{"formula": "an extra H atom in amorphous W4N", "case": "mean over cells, at the highest saddle of the easiest endless path", "xc": "r2SCAN", "remark": "a learned potential made the glass", "distance from H to the nearest host atom [Å]": 1.77, "coordination number of H": 3}